amorphous phase of In-Ga-Zn-O with 3:1:1 cation stoichiometry, 14 Zn atoms, defect-free, melt-quenched sample 5
functional: LAK on r²SCAN geometries
remark: such values missed their lab check; a learned potential made the glass
site-averaged absolute value of C_Q for ⁶⁷Zn (all Zn sites): 25.1 MHz
average magnitude of C_Q(⁶⁷Zn) for the 12 Zn atoms bonded to 4 O: 20.6 MHz

amorphous gallium-zinc oxide (2:1 Ga:Zn), 24 Zn atoms, defect-free, melt-quenched sample 3
functional: r²SCAN with semicore states
remark: such values missed their lab check; a learned potential made the glass
site-averaged absolute value of C_Q for ⁶⁷Zn (all Zn sites): 24.3 MHz
average magnitude of C_Q(⁶⁷Zn) for the 16 Zn atoms bonded to 4 O: 24.9 MHz
average magnitude of C_Q(⁶⁷Zn) for the 5 Zn atoms bonded to 5 O: 20.2 MHz

a-InGaZnO4 cooled at a rate of 3 × 10¹² K/s, 24 Zn atoms, defect-free, melt-quenched sample 6
functional: r²SCAN with semicore states
remark: such values missed their lab check; a learned potential made the glass
site-averaged absolute value of C_Q for ⁶⁷Zn (all Zn sites): 21.9 MHz
average magnitude of C_Q(⁶⁷Zn) for the 16 Zn atoms bonded to 4 O: 21.8 MHz
average magnitude of C_Q(⁶⁷Zn) for the 7 Zn atoms bonded to 5 O: 17.1 MHz